DFT results

Compound, System, Method, Remark, Result
a 6-atom Ag cluster on Ag(111), unreacted with the surface, GGA-PBEsol, the same calculation in r2SCAN+rVV10 missed its lab check, energy of the heaped or upright form less the flat-lying form 0.30 eV
"α-Al2O3 (0001) (hydroxylated, bridging OH: 15.3 nm⁻²)", "Ti atom (bonded to 4 Cl, and to 3 O of the surface) of intact adsorbed TiCl4, adsorbed at an areal density of 0.73/nm²", HSE06 ΔSCF on r2SCAN+rVV10 geometries, "not checked against measurements; less sure, as electrons probably drifted into a level that the hole pulls down; less sure for a transition metal in a compound", ΔE_B(Ti 2p3/2) relative to Ti bound to 4 Cl in TiCl4(g) -2.77 eV
"capacitor at V = 0 (film: wurtzite Al0.67Sc0.33N (0001), both electrodes: NiSi2 (111) with Si termination)", "8 cation planes thick, ordered alloy with zigzag chains of the rarer cation, fluorite-type NiSi2 strained to fit the film, abrupt single-domain model", PBEsol with a finer k-mesh on r2SCAN+rVV10 geometries, the same calculation in HSE06 missed its lab check, Schottky barrier for electrons Φ_Bn (P away from the contact) 0.98 eV; electron Schottky barrier height with polarization pointing toward the interface 1.01 eV; hole barrier height for polarization directed away from the interface 1.83 eV; φ_Bp at the interface where P points from the film into the electrode 1.79 eV
HfI2⁻ formation by electron attachment to gas-phase HfOI2 with loss of a neutral oxygen atom, -, r2SCAN-D4//ωB97X-D3(BJ), not checked against measurements, thermochemical reaction threshold ΔE(0 K) 6.28 eV